Simulation summary

wurtzite AlN with Sc on 8.33% of the cation sites ((0001) film at +2% biaxial strain, one quasi-random Al44Sc4N48 cell, single domain) was studied in DFT (PBEsol) (remark: not checked against measurements), where its d33,f along the film normal equals 9.56 pm/V.
w-Al0.67Sc0.33N:B with B at 8.33% of cation sites ((0001)-oriented film at +3% biaxial strain, single Al28Sc16B4N48 special quasirandom structure, monodomain) was studied in DFT-LDA (remark: the same calculation in r2SCAN+rVV10 missed its lab check; functionals disagree widely), where its d33,f along the film normal equals 36.65 pm/V.